First-principles data

Co₂MoB₄ (space group Immm, orthorhombic) by DFT (r2SCAN) (remark: not checked against measurements) -> ħ²ω_p² (Drude, E ∥ a) 14.8 eV², ħ²ω_p² (Drude, E ∥ b) 21.1 eV², ħ²ω_p² (Drude, E ∥ c) 11.1 eV²
gaseous RuOI, name: iodooxoruthenium by G0W0@ωB97X-D3(BJ)//ωB97X-D3(BJ) (remark: not checked against measurements; a ground state's spin is unsure) -> binding energy of occupied level 13, counted from the highest, with levels of like energy grouped 13.0 eV, binding energy of occupied level 14, counted from the highest, with levels of like energy grouped 13.9 eV, binding energy of occupied level 15, counted from the highest, with levels of like energy grouped 14.7 eV, binding energy of occupied level 16, counted from the highest, with levels of like energy grouped 14.9 eV, binding energy of occupied level 17, counted from the highest, with levels of like energy grouped 20.7 eV, binding energy of occupied level 18, counted from the highest, with levels of like energy grouped 27.9 eV
free-standing TiO₂(110) (α-PbO₂-type parent phase, Pbcn, No. 60, thickness of 4 cation layers), indexed on a 4.5 × 5.5 × 4.9 Å cell, with 2 HF taken up on each face per 35 Å² cell by one-shot HSE06 on r2SCAN+rVV10 orbitals and geometries (remark: not checked against measurements; sensitive to the arrangement of H; the k-mesh can miss a band edge) -> mean ionization potential (IP) of the top and bottom surfaces 8.89 eV
non-crystalline In-Ga oxide of metal composition In:Ga = 2:1, O atom (bonded to 4 In; 3.54 Å from the defect) at interstitial H (charge -1; as a hydroxyl; nearest metals Ga at 2.3 Å, In at 2.4 Å, In at 2.5 Å, In at 2.7 Å and In at 2.8 Å) by HSE06 on r2SCAN geometries (remark: such values missed their lab check; a learned potential made the glass; it may ionize in a larger cell; metals trap two of the electrons, and in HSE06 such forms are almost never as stable as charge +1) -> nuclear quadrupole coupling constant C_Q of ¹⁷O 1.69 MHz
α-quartz SiO₂, C dopant on a Si site neighboring interstitial Na, charge 0, spin 1/2, about C1 symmetry, nucleus: O with 1 C at 1.37 Å, 1 Si at 1.65 Å and 1 Na at 2.77 Å, 1.37 Å from the atom with the most spin by r2SCAN on HSE06 geometries (remark: in a test radical the isotropic part was over 25% off the all-electron value) -> ¹⁷O A_iso -13.5 MHz, uniaxial hyperfine constant b of the oxygen-17 nucleus (A∥ = a + 2b) -16.4 MHz
non-polar orthorhombic (Pbcn) Hf0.5Zr0.5O2 with S on 6.25% of the anion sites, stress-free, one quasi-random Hf16Zr16O60S4 cell by HSE06 on r2SCAN+rVV10 geometries (remark: not checked against measurements) -> relative energy with respect to the ferroelectric Pca2_1 phase -26.5 meV per formula unit
ScF3(100) at its fivefold site, reaction Sc(NMe3)* + 3 F* → Sc vacancy + ScF3(NMe3)(g) at a top Sc atom (originally bonded to 5 F), 1.62 nm² cell by r2SCAN+rVV10 (remark: not checked against measurements; includes a rearrangement of the surface; the vacancy's form may be peculiar to r2SCAN+rVV10) -> energy to desorb the etch product 5.47 eV
AlTiN₂ (space group I4₁/amd, tetragonal), interstitial Cl, another low site, Cl takes a site of N and pushes that atom out, Cl next to 3 Al and 3 Ti and 5 N, host N displaced off the lattice sites, 0.24 Å from the nearest ideal N site by r2SCAN+rVV10 on rescaled r2SCAN geometries (remark: not checked against measurements; the small cell strains the interstitial, raising its energy) -> energy relative to r2SCAN's most stable site (Cl next to 3 Al, 3 Ti and 5 N, host N displaced off the lattice sites), without zero-point energy 0.14 eV
(111) surface of iridium with 25% of its fcc hollows occupied by oxygen in a 2×2 superstructure, Cl atom (in Cl4Mo; bonded to Mo) of reacted MoCl5 (split into Cl4Mo (on Ir and O) and Cl (on Ir)), coverage 0.98 per nm² by r2SCAN ΔSCF on r2SCAN+rVV10 geometries (remark: its lab check passed, but had no case like this; other products may be lower) -> Cl 2p3/2 binding energy (referenced to the Fermi level, calibrated to one measured line) 197.32 eV
Si on C's site near the interface of SiO2 on 4H-SiC(1-100), 0.7 Å into the 4H-SiC from interface 1, at a site bonded to 4 Si by TASK (remark: one site in one model; includes a wider rearrangement of the stack; the same calculation in HSE06 missed its lab check) -> thermodynamic transition level ε(+2/+1) relative to the 4H-SiC valence band maximum 0.31 eV
amorphous phase of In-Ga-Zn-O with 2:3:1 cation stoichiometry, Ga atom (bonded to 4 O at 1.87 to 1.89 Å), defect-free, quenched sample 3 by LAK on r2SCAN geometries (remark: such values missed their lab check; a learned potential made the glass) -> ⁷¹Ga quadrupolar coupling constant C_Q 13.4 MHz
SiHCl₃* → SiHCl₂* + Cl* step on Si-terminated t-WSi₂(112) at a CH₃ precoverage of 4.8 nm⁻², 1.24 nm² cell by rev-vdW-DF2 (remark: this method missed its lab check on clean surfaces' barriers; the surface itself rearranges; the layer rearranges into a higher form than its reference, and a lower one may exist; the barrier may be too high, as the path starts above the reactants' lowest state) -> E_a of the reverse step, with the products adsorbed apart as the reference 1.35 eV